[r2SCAN+rVV10] zinc-blende InP, Sc substitutional on In: nearest-neighbor Sc-P distance (charge state 0) = 2.55 Å, Δr(Sc) from the lattice site, q = 0 = 0.09 Å